antiparallel PtSe2 bilayer undergoing an interlayer translation from the AbC AcB to the AbC BaC registry, layers pressed together at 4 GPa, registry given from bottom to top, anions as capital letters by r2SCAN+rVV10 (remark: not checked against measurements) -> 2D elastic constant C11 of one layer 81.9 N/m, 2D elastic constant C12 of one layer 22.9 N/m
parallel-stacked bilayer WSe2 along the AbA BcB → AbA CaC sliding path, layers pressed together at 2 GPa, registry given from bottom to top, anions as capital letters by LDA (remark: not checked against measurements) -> 2D elastic constant C11 of one layer 133.7 N/m, 2D elastic constant C12 of one layer 23.4 N/m
antiparallel ZrSe2 bilayer undergoing an interlayer translation from the AbC AcB to the AbC BaC registry, stacking written from the bottom layer up, anion sites capitalized by r2SCAN+rVV10 (remark: not checked against measurements) -> 2D elastic constant C11 of one layer 72.7 N/m, 2D elastic constant C12 of one layer 13.8 N/m
parallel-stacked bilayer MoSe2 along the AbA BcB → AbA CaC sliding path, layers pressed together at 0.5 GPa, registry given from bottom to top, anions as capital letters by r2SCAN+rVV10 (remark: not checked against measurements) -> 2D elastic constant C11 of one layer 121.0 N/m, 2D elastic constant C12 of one layer 28.0 N/m